First-principles data

Task: estimate the r²SCAN result for lead hafnium oxide (R3c).
Answer: formation enthalpy -2.78 eV atom⁻¹